{"formula": "the aqueous cleavage of the Si-H bond of Si(GeH3)3-H (a cluster model of SiGe) by acid hydrolysis with H3O⁺", "case": "3 further explicit waters, etchant at 1 mol/L, direct path with no adduct", "xc": "ωB97M-V/C-PCM//B3LYP-D4", "remark": "this method missed its lab check; the change with temperature is unreliable; probably too high, as the hydronium must stay beside the bond", "log10 of the Eyring rate per bond in s⁻¹ (80 °C, 1 mol/L of etchant)": -12.1, "log10 of the Eyring rate per bond in s⁻¹ (160 °C, 1 mol/L of etchant)": -9.2}
{"formula": "otherwise clean AlSb(110)", "case": "reaction C2H5* → H* + C2H4(g) (β-hydride elimination; the group's β H atom goes to a surface Sb atom that is bonded to its site) at two bonded surface atoms (Al-C2H5 and bare Sb), 1.61 nm² cell", "xc": "r2SCAN+rVV10", "H-Sb distance at the transition state (a bond that the reaction forms) [Å]": 1.78, "C-H distance at the transition state (a bond that the reaction breaks) [Å]": 1.97, "Al-C distance at the transition state (a bond that the reaction breaks, shorter of two) [Å]": 2.04, "Al-C distance at the transition state (a bond that the reaction breaks, longer of two) [Å]": 2.89, "lower bound on the transition state's imaginary frequency [cm-1]": 688}
{"formula": "V_O–S pair near the orthorhombic Hf₀.₅Zr₀.₅O₂(100)/amorphous SiO₂ heterointerface", "case": "offset 0.3 Å from interface no. 1 toward the interior of the orthorhombic Hf₀.₅Zr₀.₅O₂", "xc": "HISS", "remark": "one site in one model; a metastable level in HSE06; the defect moves or rebonds away from this site; includes a wider rearrangement of the stack; its depth differs with its charge; the same calculation in HSE06 missed its lab check", "transition level above valence band of orthorhombic Hf0.5Zr0.5O2 (+4/+3) [eV]": 4.06}
{"formula": "reaction Ru(chd)(CO)3* + O* → Ru(cyclo[CH2CHCHCHCHCH])(CO)3* + OH* on Ru(10-11)", "case": "chd: 1,3-cyclohexadiene", "xc": "r2SCAN+rVV10//rev-vdW-DF2", "remark": "this method puts whole depositions too far uphill; an adsorbate's ring lies on the surface, and has nearly left its metal", "reaction energy (each species adsorbed separately) [eV]": -0.30}
{"formula": "amorphous SiBCN (hydrogen content 8 at.%, cell composition Si₂₈B₂₄N₅₄C₈H₁₀)", "case": "one NO molecule, at one cell's bottleneck, in a ring of 5 Si, 2 B and 7 N atoms, centred 1.27 Å from the nearest atom of the undisturbed glass, closest contact N to H 2.08 Å, at the transition state", "xc": "r2SCAN+rVV10", "remark": "the glass is a bond-switching model; the search can miss sites where the gas takes an electron or reacts; for the intact gas, which may also react with the glass", "harmonic wavenumber of the guest with the glass held still (highest mode) [cm-1]": 1770, "harmonic wavenumber of the guest with the glass held still (2nd highest mode) [cm-1]": 410, "harmonic wavenumber of the guest with the glass held still (3rd highest mode) [cm-1]": 240, "harmonic wavenumber of the guest with the glass held still (4th highest mode) [cm-1]": 210, "harmonic wavenumber of the guest with the glass held still (5th highest mode) [cm-1]": 190}
{"formula": "OZn", "case": "rhenium-on-zinc substitution (Re_Zn), charge +2, spin 3/2, about Cs symmetry, nucleus: O with 3 Zn at 2.03 to 2.07 Å and 1 Re at 2.04 Å, 2.04 Å from the atom with the most spin", "xc": "HSE06", "principal ¹⁷O hyperfine value (smallest in size) [MHz]": -4.89, "principal ¹⁷O hyperfine value (middle in size) [MHz]": 5.03, "principal ¹⁷O hyperfine value (largest in size) [MHz]": -5.45, "core-polarization part of the isotropic ¹⁷O hyperfine coupling [MHz]": 3.62}
{"formula": "reaction Al(CH₃)₃* → Al(CH₃)₂* + CH₃* on Al/Rh-terminated RhAl(110) precovered with 3.0 PF₃ per nm²", "case": "in-plane cell area 1.01 nm²", "xc": "optB88-vdW//rev-vdW-DF2", "remark": "this method puts whole depositions too far uphill; a bond is so stretched that an adsorbate may be little more than its pieces; an adsorbed state may be short-lived", "reaction energy (each species adsorbed separately) [eV]": -0.32}
{"formula": "ZrB2", "sg": "P6/mmm", "case": "dissolved Re, rich limits set by the pure elements or spontaneous vacancies, ignoring other compounds", "xc": "optB86b-vdW on r2SCAN geometries", "remark": "the same calculation in r2SCAN missed its lab check; may not be converged with the cell's size; this route is in doubt", "equilibrium activation energy of diffusion by Zr vacancies, from its most stable site (Zr-rich) [eV]": 10.49, "equilibrium activation energy of diffusion by Zr vacancies, from its most stable site (B-rich) [eV]": 7.33}
{"formula": "F at the coincidence interface of Ru(0001) with TiN(001)", "case": "most stable site, one solute atom per 1.01 nm², matched at 16:11 surface cells, rotated by 4.3°, TiN strained by 3.1% and -0.2%", "xc": "r2SCAN", "remark": "an idealized interface, with no sites tried inside the TiN", "shortest F-Ti distance from the solute [Å]": 1.94, "shortest F-Ru distance from the solute [Å]": 2.53, "Bader charge of the F solute [e]": -0.78, "Voronoi volume of the F solute [Å³]": 13.8}
{"formula": "cleavage of AlH(CH₃)₂* into Al(CH₃)₂* + H* on an Al₃Ta(110) slab terminated by Al and pre-covered by 3.6 N(CH₃)₂ per nm²", "case": "in-plane cell area 1.4 nm²", "xc": "rev-vdW-DF2", "remark": "this method missed its lab check on clean surfaces' barriers", "activation barrier from the adsorbed reactant [eV]": 0.47, "energy of the transition state relative to the gas-phase reactant [eV]": -0.56, "energy of the transition state less that on the clean surface, both relative to the gas [eV]": 0.69}
{"formula": "α-Al₂O₃(0001) covered by 5.1 terminal OH and 5.1 bridging OH groups per nm²", "case": "etch step *Al + *OH + HI(g) → *Al-I + H2O(g) (HI turning OH into H2O), simulation cell of 1.37 nm²", "xc": "r2SCAN+rVV10", "remark": "not checked against measurements; a higher saddle may lie on the way; the saddle covers only a later part of the step; the saddle covers only part of the step; the saddle may be that of another motion", "reverse barrier (from the adsorbed products) [eV]": 0.24}
{"formula": "MoP", "sg": "P-6m2", "case": "substrate-free layer, 3.02 nm thick, parallel to the (0001) plane, conduction along [1-100] at 300 K, ordered array of 5.5 nitrogen adatoms per nm² on the upper face of 19 atomic layers ending in molybdenum on both sides", "xc": "PBEsol + non-self-consistent spin-orbit coupling on rescaled r2SCAN geometries", "remark": "not checked against measurements", "ballistic conductance per width (Fermi level shifted by -0.2 eV) [G₀/nm]": 20.3, "ballistic conductance per width (Fermi level shifted by -0.1 eV) [G₀/nm]": 20.2, "ballistic conductance per width (Fermi level shifted by +0.1 eV) [G₀/nm]": 19.4, "ballistic conductance per width (Fermi level shifted by +0.2 eV) [G₀/nm]": 18.9}